The (0001) surface of Mg2IrCu3 (space group R-3m) was studied in DFT (r2SCAN), where its surface energy equals 1.5 J/m2.

The (213) surface of kesterite Cu2ZnSnSe4 (space group I-4) was studied in DFT (r2SCAN), where its surface energy equals 0.5 J/m2.

Within DFT (r2SCAN), chalcopyrite ZnGeSb2(102) (space group #122) is found to have a surface energy of 0.6 J/m2.

The (011) surface of Mg6Cu2In (space group Immm) was studied in DFT (r2SCAN), where its surface energy equals 0.8 J/m2.

The (100) surface of Ti2RhAl (space group I4/mmm) was studied in DFT (r2SCAN), where its surface energy equals 1.9 J/m2.

The (111) surface of Sr2InTaO6 (space group P21/c) was studied in DFT (r2SCAN) (remark: perhaps lowered by a distortion), where its surface energy equals 1.3 J/m2.

columbite CdTa2O6(110) was studied in r2SCAN+rVV10, where its surface energy equals 1.3 J/m2.

The (101) surface of Sr(OH)I (space group Pnma) was studied in DFT (r2SCAN), where its surface energy equals 0.2 J/m2.

Within DFT (r2SCAN), the (210) surface of CsCl-type LiPd (space group Pm-3m) is found to have a surface energy of 1.2 J/m2.

Within DFT (r2SCAN), CaHoGaO4(010) (space group #62) is found to have a surface energy of 1.3 J/m2.

Pt3Be2(11-22) (space group #164) was studied in DFT (r2SCAN), where its surface energy equals 2.2 J/m2.

Within DFT (r2SCAN), V6AuAl(201) (space group #200) is found to have a surface energy of 2.4 J/m2.

Within DFT (r2SCAN), the (111) surface of Y12Ni6Tl (space group Im-3) is found to have a surface energy of 1.1 J/m2.

Within DFT (r2SCAN), Ti2ON2(1-31) (space group #1) is found to have a surface energy of 1.2 J/m2.

TiMnFe4(210) (space group #216) was studied in DFT (r2SCAN), where its surface energy equals 2.4 J/m2.

Within DFT (r2SCAN), Ba2Sc2O5(110) (space group #46) is found to have a surface energy of 1.0 J/m2.

ZrPtGe2(111) (space group #129) was studied in DFT (r2SCAN), where its surface energy equals 1.4 J/m2.

Pd5B(010) (space group #14) was studied in RPBE, where its surface energy equals 1.1 J/m2.

Zr6C3O2(10-1) (space group #12) was studied in DFT (r2SCAN), where its surface energy equals 1.7 J/m2.

Dy3Ni3Ga8(123) (space group #71) (no spin) was studied in DFT (r2SCAN), where its surface energy equals 1.3 J/m2.

Within r2SCAN+rVV10, Li2PdBr4(20-1) (space group #12) is found to have a surface energy of 0.2 J/m2.

HgBeSe2(111) (space group #115) was studied in r2SCAN+rVV10, where its surface energy equals 0.5 J/m2.

Within DFT (r2SCAN), TmAuAl2(021) (space group #63) is found to have a surface energy of 1.4 J/m2.

The (114) surface of CoPt2 (space group I41/amd) was studied in DFT (r2SCAN), where its surface energy equals 1.8 J/m2.